Calculated properties

formula; space group; case; functional; remark; result
3-layer MoS2 with AbA BcB AbA stacking; -; sites lettered from the bottom, anions in capitals, in an applied vertical field D/ε0, positive upward, atoms held fixed, steps are vacuum above minus below, without the applied field's own drop; r²SCAN+rVV10; not checked against measurements; "potential step under an external out-of-plane electric field of -2 V/nm -3079.4 mV; potential step under an external out-of-plane electric field of -1 V/nm -1539.5 mV; potential step under an external out-of-plane electric field of -0.4 V/nm -615.8 mV; potential step under an external out-of-plane electric field of 0 V/nm 0.0 mV; potential step under an external out-of-plane electric field of 0.4 V/nm 615.8 mV; potential step under an external out-of-plane electric field of 1 V/nm 1539.5 mV"
PSG with a 1:8 P:Si atomic ratio (modeled as Si32P4O74); -; one He atom, at one cell's lowest site, centred 2.95 Å from the nearest atom of the undisturbed glass, closest contact He to O 2.96 Å, at rest; r²SCAN+rVV10; the glass is a bond-switching model; "net Bader charge of the helium atom -0.01 e; displacement of the most displaced atom of the amorphous host 0.01 Å; E_strain (glass) 0.00 eV"
aqueous [CuF2]⁻; -; linear, singlet; B3LYP-D4/C-PCM with no outer waters; -; "zero-point vibrational energy 7.8 kJ mol⁻¹; harmonic νs(Cu–L) 438 cm-1; Cu coordination number 2"
amorphous InGaZnO4 quenched at 270 K/ps; -; "O atom (of a hydroxyl; neighbours Zn at 2.08 Å (which has 5 O), Zn at 2.11 Å (4 O), In at 2.19 Å (5 O); H at 0.975 Å; 0.98 Å from the defect) at interstitial H (charge +1; as a hydroxyl; nearest metals Zn at 2.5 Å, Zn at 2.5 Å, In at 2.7 Å, Ga at 3.0 Å and Ga at 3.0 Å)"; r²SCAN ΔSCF; "a learned potential made the glass; without the cell's charged background, about 0.2 eV higher per unit of positive charge"; O 1s XPS binding energy shift vs. the mean over O atoms in the defect-free film 1.94 eV
cubic indium arsenide; F-43m; point defect Ta_In; HSE06; "spin-orbit coupling matters here, and is left out; less sure for a partly filled d or f shell; this method missed its lab check"; "double donor level (1+/2+) above Ev 0.32 eV; double donor level (1+/2+) below Ec 0.10 eV"
clean W(110) surface; -; "HfCl4 adsorbed on a full inhibitor layer of butylphosphonic acid (bound by BuPO3H2 → PC4H10O3* + ½ H2; 5.4 per nm²), less one molecule per cell,, 1.48 nm² cell, gas at 10 Pa"; transition-state theory on rev-vdW-DF2//r²SCAN+rVV10; "not checked against measurements; the adsorbed precursor has a lower state, perhaps behind a barrier; the reference layer relaxed to a lower form; with estimated vibrations"; log10(equilibrium coverage) of the molecularly adsorbed species at 250 °C, as a fraction of sites and with reactions neglected -9.3
single gas-phase pair of neutral Sr and Ir atoms; -; lowest electronic state found, relative to the separate atoms; scalar-relativistic LDA; "not checked against measurements; lacks spin-orbit coupling, which matters here"; "interaction energy at a separation of 1.8 Å -0.527 eV; interaction energy at a separation of 2 Å -3.110 eV; interaction energy at a separation of 2.2 Å -3.964 eV"
the first transition state in the aqueous cleavage of the Si-O bond of Si(OH)-O at a corner of the prism Si6O9, on the edge between its two triangles, whose other corners bear H (a cluster model of SiO2) by water; -; "3 further explicit waters, in pure water, associative path; at this point: Si-O forms"; B3LYP-D4/C-PCM; -; "Si-O bond distance (bond to the leaving group) 1.639 Å; imaginary frequency magnitude 112 cm-1; forming Si–O bond distance 2.454 Å; bond angle between the attacking and departing groups 79 degrees"
fluorinated monoclinic HfO2(-111) surface with 18.3 F atoms per nm²; -; one impact of a neutral 50 eV Ar atom, incident along the normal, aimed at a point 0.1 Å from the middle of the widest gap between the top atoms, on a line that passes 1.73 Å from F 1.0 Å above the top and 1.85 Å from F 0.3 Å above the top, slab at 0 K; r²SCAN molecular dynamics; one trajectory, not a mean; "final KE of the retained atoms (t = 178 fs) 13.53 eV; change in potential energy ΔU at the end of the trajectory, t = 178 fs 17.70 eV; cumulative energy removed by heat-bath damping at the end of the run (t = 178 fs) 4.97 eV"
platinum (Pt); Fm-3m; unsupported (111) film with a thickness of 0.45 nm, made, 2 atomic layers; PBEsol + non-self-consistent spin-orbit coupling; -; DOS at EF 2.38 states/(eV atom)
iridium (Ir); Fm-3m; unsupported (111) film with a thickness of 1.78 nm, made, 8 atomic layers, with 7.8 N atoms/nm² adsorbed in an ordered layer on the top face, 300 K, current along [1-21]; PBEsol on rescaled r²SCAN geometries; not checked against measurements; "width-normalised Sharvin conductance GSh/W 33.7 G₀/nm; G_ballistic/A 1.48 ×10¹⁵ S/m²; (G_bal/A)/(G_bal/A)_bulk 0.729; bulk-normalized conductivity (CRTA, same τ as bulk) 0.545; G_bal/G_bal,clean along the same crystal direction 0.881"
Re2Sc5C7; Cmmm; r2SCAN structure, axes c < a < b; LAK + Boltzmann transport with a constant relaxation time; "the same calculation in r2SCAN missed its lab check on Hall coefficients for a constant mean free path; a component's sign depends on the scattering that is assumed; so anisotropic that a polycrystal's value can lie far from the mean"; "ordinary RH at 295 K (H ∥ a, low-field limit, negative if electron-like) 6.74 ×10⁻¹⁰ m³/C; normal Hall coefficient at 295 K (low field along b, negative for n-type conduction) 0.497 ×10⁻¹⁰ m³/C; low-field ordinary Hall coeff. (295 K, B ∥ c, n-type negative) 19.9 ×10⁻¹⁰ m³/C; direction-averaged ordinary low-field Hall coefficient RH at 295 K (negative for electrons) 9.06 ×10⁻¹⁰ m³/C"
single gas-phase pair of neutral Ag and Hg atoms; -; lowest electronic state found, relative to the separate atoms; scalar-relativistic ωB97M-V; not checked against measurements; interaction energy at a separation of 2.6 Å -0.190 eV
the gas-phase dissociation ReBr⁺ → Re + Br⁺; -; -; ωB97M-V//ωB97X-D3(BJ); "not checked against measurements; includes a large, rough spin-orbit shift"; 0 K dissociation energy 6.40 eV
clean (10-10) facet of wurtzite-structure ZnO; -; reaction Zn* + 2 Hdmae(g) → Zn vacancy holding 2 H + Zn(dmae)2(g) (dmae = 2-dimethylaminoethoxide) at a top Zn atom (originally bonded to 3 O), 1.34 nm² cell; HSE06-D3(BJ)//r²SCAN+rVV10; r2SCAN+rVV10 missed its lab check on which materials etch; ΔE_overall per atom removed -0.05 eV
polar orthorhombic (Pca21) Hf0.5Zr0.5O2 with Al on 3.12% of the cation sites, Y on 3.12% of the cation sites and compensating vacancies on 1.56% of the O sites; -; stress-free, one quasi-random Hf15Zr15AlYO63 cell; r2SCAN; not checked against measurements; "polycrystalline bulk modulus in the Hill approximation 199 GPa; GH 100 GPa"
InCuPt2; P4/mmm; -; RPBE + Boltzmann transport with electron-phonon scattering; the same calculation in r2SCAN missed its lab check; "a-axis phonon-limited resistivity at 295 K 11.0 μΩ-cm; ρc(295 K), phonon-limited 6.40 μΩ-cm; 295 K lattice-scattering resistivity ρph (harmonic mean over the three principal axes) 8.88 μΩ-cm; electron mean free path λ at 295 K, from the ρλ product and the phonon-limited resistivity 17.9 nm"
monoclinic (P21/c) HfO2 with Y on 3.12% of the cation sites and Ta on 3.12% of the cation sites; -; stress-free, one quasi-random Hf30YTaO64 cell; r²SCAN+rVV10; -; "mean Born effective charge on Y atoms 3.94 e; mean Born effective charge on Hf atoms 5.14 e; mean Born effective charge on Ta atoms 6.16 e; mean Born effective charge on O atoms -2.57 e"
unsupported (100) nanosheet comprising 6 cationic layers of orthorhombic Pca21-HfO2; -; polar axis c, 1×2 cell, bare, doped with 2 La for Hf and 1 O vacancy per 51 Å² cell, dopants in the outermost cation layer; r²SCAN+rVV10; "not checked against measurements; the doped film is only metastable; the k-mesh can miss a band edge"; "dopant-side surface ionization potential 5.57 eV; IE (face away from the dopants) 7.67 eV; χ (dopant-side surface) 1.81 eV; electron affinity (E_vac − EC), far face 3.91 eV; calculated band gap Eg (counting any surface states) 3.76 eV"
gas-phase dissociative electron attachment e⁻ + GaCl2(NHtBu) → GaCl(NHtBu)⁻ + Cl; -; -; ωB97M-V//ωB97X-D3(BJ); not checked against measurements; thermochemical onset at 0 K 1.98 eV
dissociation of adsorbed CH3CCC(CH3)O into adsorbed CH3CCCCH3 and O on Mo(110); -; -; optB88-vdW//rev-vdW-DF2; not checked against measurements; surface reaction energy ΔE, each adsorbate in its own cell -1.40 eV
molybdenum phosphide (MoP); P-6m2; unsupported (0001) film with a thickness of 3.02 nm, made, 19 atomic layers, both faces P-terminated; r2SCAN; -; "separation of atomic planes 1 and 2 from the top after relaxation 1.555 Å; separation of atomic planes 2 and 3 from the top after relaxation 1.629 Å; separation of atomic planes 3 and 4 from the top after relaxation 1.575 Å"
the gas-phase reaction Si(CH3)3(OCH3) + SiH3NHSiH3 → Si(CH3)3(N(SiH3)2) + CH3OH; -; "second reactant: a molecular model of an imide bridge; surface modeled: silicon nitride"; ωB97X-D3(BJ); -; "entropy of activation at 298 K with respect to the free reactants (singlet channel, 1 bar standard state) -209.4 J/(mol K); ZPE(TS) − ΣZPE(isolated reactants) for the singlet path -1.7 kJ mol⁻¹"
amorphous In-Ga-Zn-O (In:Ga:Zn = 10:1:1); -; "O atom (bonded to 1 In and 2 Ga; 3.41 Å from the defect) at an O vacancy holding two H (charge +2; as one H on metal and a hydroxyl; the missing O was bonded to 3 In; nearest metals In at 1.8 Å, In at 2.3 Å, In at 2.3 Å, In at 3.2 Å and In at 3.6 Å)"; HSE06 on r²SCAN geometries; "such values missed their lab check; a learned potential made the glass"; electric quadrupole coupling constant C_Q of the O-17 nucleus 5.68 MHz